We ran rev-vdW-DF2 on MgZn3Ge4As8 (space group P1, triclinic) (remark: doubtful: it includes the strain energy of another functional's geometry) and found that its energy of mixing from ZnGeAs2 and MgGeAs2 in the Pna21 structure is 5.088 meV/atom.